We ran SevenNet-0 (machine-learned potential) on As at the Si position in cubic Ta4SiSe8 in F-43m (1 in 4) and found that its substitution energy E_sub is 0.7 eV.
When a neutral N-site vacancy (next to 3 Nb and 3 Zr) in hexagonal HfZrNb2N4 in P-6m2 (32-atom cell, from the pure elements) is calculated with hybrid DFT (HSE06) (remark: doubtful: it includes the strain energy of another functional's geometry), the formation energy E_f is 3.1 eV.
We ran HISS on cubic NaSr4B3N6 in Im-3m and found that its calculated energy gap is 3.7 eV.
When orthorhombic Ti2Al3 in Fmmm is calculated with DFT-PBEsol, the atomic volume is 16 A^3/atom.
When Au substituting for Mn in Heusler MnCo2Si in Fm-3m (1 in 8) is calculated with DFT (r2SCAN) (remark: doubtful: the average over energy may be far from the value at the Fermi level itself, and can even change the other way), the degree of spin polarisation around EF is 59.08 %.
When a trigonal SrMnTeO6(11-20) slab in P312 (5.1 Å film) is calculated with hybrid DFT (HSE06), the calculated energy gap is 3.0 eV.
When a neutral C vacancy in Sc4CSe3 in Cmmm (32-atom cell) is calculated with DFT (r2SCAN), the density of states N(E) averaged over approximately EF ± 0.4 eV is 0.406 states/eV per atom.
We ran DFT-PBEsol on tetragonal ordered Hf0.5Zr0.5O2 in I4_1/a and found that its bulk elastic modulus is 198 GPa.